Simulation summary

| compound | symmetry | system | method | remark | static relative permittivity | experiment |
|---|---|---|---|---|---|---|
| Zn4TeSe3 | P-43m | - | PBEsol | doubtful | 11 | - |
| cadmium aluminum oxide | Pnma | - | r2SCAN | - | 13 | - |
| B2PAs | P-4m2 | at 8 GPa | LDA | doubtful | 10 | - |
| Cs2NaGaH6 | Fm-3m | on the lattice of Cs2NaInH6 | PBEsol | doubtful | 13 | - |
| LiBSnO4 | I-4 | - | PBEsol | - | 8 | - |
| zinc monosulfide | P3m1 | +1.6% biaxial strain in the (0001) plane | r2SCAN | - | 9 | unstrained ZnS (β, F-43m): static permittivity 8.3 |
| Ba6HfO8 | Fm-3m | - | PBEsol | - | 27 | - |
| CsNaZrF6 | P312 | - | PBEsol | - | 6 | - |
| tetragonal scheelite bismuth vanadium tetraoxide | I4_1/a | -1% biaxial strain in the (001) plane | PBEsol | - | 47 | unstrained BiVO4 (C2/c): static permittivity 68 (ceramic, microwave frequency) |
| CsYIn2BrCl5 | P1 | - | PBEsol | - | 12 | - |
| CdAlAsSe | R3m | - | PBEsol | doubtful | 12 | - |
| Ba2InO3Cl | P4/nmm | - | PBEsol | - | 25 | - |
| Al5P2Sb2As | P1 | - | PBEsol | - | 12 | - |
| Ir2SbAsSe2 | P2_1 | -1.5% uniaxial strain along [001] | r2SCAN | - | 20 | - |
| AgH3N3C3O3Cl | R3m | - | PBEsol | - | 6 | - |
| barium fluorotitanate | R-3m | +2.4% uniaxial strain along [11-20] | r2SCAN+D3(BJ) | - | 11 | - |
| MgCd3S2Se2 | R3m | at 1.5 GPa | PBEsol | doubtful | 9 | - |
| yttrium orthotantalate | P4/nbm | - | PBEsol | - | 31 | - |
| w-boron monoarsenide | - | - | PBEsol | - | 10 | - |
| CuTlGeS4 | I-4 | on the lattice of CuInGeS4 | PBEsol | doubtful | 15 | - |
| K2ZnCdSTe2 | Cm | - | PBEsol | - | 12 | - |
| Al5PAsSb3 | Imm2 | at 3 GPa | r2SCAN | doubtful | 11 | - |
| ScBi2SbS6 | P1 | - | r2SCAN | - | 30 | - |
| CsMgAs | C2/m | - | r2SCAN | doubtful | 10 | - |